First-principles data

crystal, case, functional, remark, mean energy of formation per adsorbate from H2O(g) and H2(g) at 15.3 per nm² [eV]
an adlayer of OH on Si-terminated IrSi(011) (axes b < a < c), 1.57 nm² cell, rev-vdW-DF2, not checked against measurements; the surface itself rearranges; lies above a mixture of thinner and denser layers in rev-vdW-DF2; the thin slab's top layer has slid, -0.46